Simulation summary

Task: estimate the r2SCAN result for monoclinic Ba2 Ga2 O5 [C2/m] (remark: without LO-TO splitting).
Answer: top zone-centre optical mode 653 1/cm

Task: estimate the vdW-DF2 result for rhombohedral Ca1 Ge8 Mg3 [R-3m].
Answer: ΔHf -0.14 eV atom⁻¹

Task: estimate the BEEF-vdW result for tetragonal TaGe2 (tantalum digermanide) [I4/mmm].
Answer: electronic DOS in a window of about ±0.2 eV centered on the Fermi energy 0.285 states/eV per atom and Fermi-surface average of vF 7.728 10⁵ m/s

Q: What does PBEsol give for hafnium indium carbide MAX phase [P6_3/mmc]?
A: The atomic volume is 17.2 Å3/atom.

Q: What does LDA (VWN) give for orthorhombic ordered YSc0.5Ga0.5N2 [Pmmm]?
A: The calculated electronic band gap is 0.38 eV.

Task: estimate the r2SCAN result for FrCsAt2 [P4/mmm] (+0.8% biaxial strain in the (001) plane).
Answer: a 6.785 angstrom, c-axis lattice parameter 4.740 angstrom, density ρ 5.904 g/cm^3, average nearest-neighbor distance ⟨dNN⟩ 4.138 angstrom, shortest At nearest-neighbour distance 4.138 angstrom and longest At bond length in the first coordination shell 4.138 angstrom

Task: estimate the r2SCAN result for orthorhombic Al1 B1 Y1 [Cmcm].
Answer: density ρ 3.963 g/cm^3, average nearest-neighbor distance ⟨dNN⟩ 2.278 angstrom, a 3.775 angstrom, b-axis length 11.02 angstrom, c-axis lattice parameter 5.106 angstrom and B-site bond length averaged over the 2 nearest neighbours 2.138 angstrom

Task: estimate the DD-PBE0 result for orthorhombic BeSiN2 [Pna21].
Answer: calculated electronic band gap 7.11 eV

Task: estimate the r2SCAN result for tetragonal Al3 Fe4 [I4/mmm] (+4.5% uniaxial strain along [001], other dimensions held).
Answer: average nearest-neighbor distance ⟨dNN⟩ 2.522 angstrom, shortest Fe nearest-neighbour distance 2.477 angstrom and longest Fe bond length in the first coordination shell 3.266 angstrom

Q: What does MACE-MPA-0 (machine-learned potential) give for tetragonal ordered Cs0.5K0.5InPb [P4mm]?
A: The bulk modulus B0 is 14 GPa.

Q: What does HSE06 give for trigonal Ag2 Na1 Te2 Tl1 [P-3m1] (on the lattice of NaTlAu2Te2)?
A: The calculated lowest direct band-gap energy E_dir is 1.090 eV.

Task: estimate the PBEsol result for orthorhombic Cd1 Hg3 Mg2 Sc6 [Cmmm].
Answer: atomic volume 21.3 Å3/atom

Task: estimate the PBEsol result for YAgAu2 [P4/mmm] (remark: without LO-TO splitting).
Answer: top zone-centre optical mode 154 1/cm

Task: estimate the SCAN result for orthorhombic Al1 B1 In1 P3 [Pmn2_1].
Answer: calculated lowest direct band-gap energy E_dir 0.830 eV

Q: What does PET-OMAD-S (machine-learned potential) give for orthorhombic Cu1 Nb4 [Fmmm]?
A: The lowest zone-center optical phonon frequency (negative if imaginary) is 62.66 1/cm.

Q: What does AM05 give for hexagonal Ba1 Bi1 Cu1 [P-6m2] (remark: without LO-TO splitting)?
A: The top zone-centre optical mode is 167 1/cm.

Q: What does r2SCAN give for hexagonal Fr1 S2 Y1 [P6_3/mmc]?
A: The εs is 11.8.

Task: estimate the PET-OMat-S+D3(BJ) (machine-learned potential) result for orthorhombic Al5 As6 In1 [C222].
Answer: bulk modulus B0 70 GPa

Task: estimate the PBEsol result for cubic Br6 Na2 Te1 [Fm-3m].
Answer: electron band mass 0.32 m_e

Task: estimate the r2SCAN result for tetragonal In1 Ir3 V2 [P4/mmm].
Answer: a 2.831 angstrom, c-axis lattice parameter 10.99 angstrom, density ρ 14.95 g/cm^3 and average nearest-neighbor distance ⟨dNN⟩ 2.643 angstrom

Q: What does r2SCAN give for tetragonal Ga1 Pd2 Y3 [P4/mmm]?
A: The ρ × λ parallel to the c axis is 18.19 10⁻¹⁶ Ω m².

Q: What does WC give for Hf4ZrTiN4 [P2/m]?
A: The calculated electronic band gap is 0.00 eV.

Q: What does r2SCAN give for rhombohedral Ca1 Ir1 Rh3 Y1 [R3m] (+3.6% shear strain between [0001] and [1-100])?
A: The lowest zone-center optical phonon frequency (negative if imaginary) is 84.90 1/cm.

Task: estimate the PET-OMat-S (machine-learned potential) result for rhombohedral Al4 As4 B1 N1 [R3m].
Answer: bulk modulus B0 83 GPa